{"compound": "V4MoCAs4", "space_group": "P3m1", "method": "PET-OMat-S (machine-learned potential)", "heat of formation [eV/atom]": -0.30}
{"compound": "CuMg4As3", "space_group": "P-6m2", "method": "rSCAN", "remark": "doubtful: it includes the strain energy of another functional's geometry", "heat of formation [eV/atom]": -0.34}
{"compound": "Ag3SbO3", "space_group": "I-43m", "method": "r2SCAN meta-GGA", "remark": "doubtful: it includes the strain energy of another functional's geometry", "heat of formation [eV/atom]": -0.57}
{"compound": "CrTi2HfN4", "space_group": "Pmmm", "method": "DFT (PBEsol)", "heat of formation [eV/atom]": -1.59}
{"compound": "TaNbP2", "space_group": "C2", "method": "PET-OMat-S+D3(BJ) (machine-learned potential)", "heat of formation [eV/atom]": -1.04}
{"compound": "molybdenum mononitride", "space_group": "P63mc", "method": "MACE-MPA-0 (machine-learned potential)", "heat of formation [eV/atom]": -0.21, "experiment": "MoN (phase not stated): formation enthalpy -17 kcal/mol, or -0.369 eV/atom"}
{"compound": "Ba2ZrSnO6", "space_group": "P4/mmm", "method": "DFT (PBE)", "heat of formation [eV/atom]": -2.74}
{"compound": "CaGdCuO4", "space_group": "I4mm", "method": "DFT (PBEsol)", "heat of formation [eV/atom]": -2.33}
{"compound": "TiSnTe4", "space_group": "P3m1", "method": "r2SCAN meta-GGA", "remark": "doubtful: it includes the strain energy of another functional's geometry", "heat of formation [eV/atom]": -0.44}
{"compound": "MgCd2HgSe4", "space_group": "Cm", "method": "MACE-MPA-0+D3(BJ) (machine-learned potential)", "heat of formation [eV/atom]": -0.64}
{"compound": "BaCaHf2O6", "space_group": "P4/mmm", "method": "r2SCAN meta-GGA", "heat of formation [eV/atom]": -3.67}
{"compound": "GeZn5O6", "space_group": "P3m1", "method": "DFT (PBE)", "heat of formation [eV/atom]": -1.29}
{"compound": "Bi3Te2Se", "space_group": "P3m1", "method": "r²SCAN+D3(BJ)", "remark": "doubtful: it includes the strain energy of another functional's geometry", "heat of formation [eV/atom]": -0.27}
{"compound": "TiNbCl6", "space_group": "Fm-3m", "method": "SCAN", "remark": "doubtful: it includes the strain energy of another functional's geometry", "heat of formation [eV/atom]": -1.43}
{"compound": "rock-salt zirconium nitride", "space_group": "Fm-3m", "method": "DFT (PBE)", "heat of formation [eV/atom]": -1.76, "experiment": "formation enthalpy -87 kcal/mol (298 K)"}
{"compound": "SnMoS2Se2", "space_group": "P2/m", "method": "DFT-LDA", "remark": "doubtful: it includes the strain energy of another functional's geometry", "heat of formation [eV/atom]": -0.43}
{"compound": "V2SiGe", "space_group": "Pmmm", "method": "PET-OMAD-S (machine-learned potential)", "heat of formation [eV/atom]": -0.26}
{"compound": "Zr2Ta3N5", "space_group": "R-3m", "method": "DFT (PBEsol)", "remark": "doubtful: it includes the strain energy of another functional's geometry", "heat of formation [eV/atom]": -1.40}
{"compound": "TiMoSi2", "space_group": "Pmm2", "method": "r2SCAN meta-GGA", "heat of formation [eV/atom]": -0.36}
{"compound": "SnGeInSb3Te8", "space_group": "Pm", "method": "DFT (PBE)", "heat of formation [eV/atom]": -0.06}
{"compound": "BaSr2Ti3O9", "space_group": "P4/mmm", "method": "MACE-MPA-0+D3(BJ) (machine-learned potential)", "heat of formation [eV/atom]": -3.36}
{"compound": "Hf2SSeTe2", "space_group": "P3m1", "system": "P3m1-ordered, unlike-pair fraction 30%", "method": "PET-OMat-S (machine-learned potential)", "remark": "doubtful: it includes the strain energy of another functional's geometry", "heat of formation [eV/atom]": -1.11}
{"compound": "SiPSe3", "space_group": "P21/c", "method": "DFT (PBE)", "heat of formation [eV/atom]": -0.02}
{"compound": "Al3AsSb2", "space_group": "P3m1", "method": "PET-MAD-S 1.6+D3(BJ) (machine-learned potential)", "heat of formation [eV/atom]": -0.31}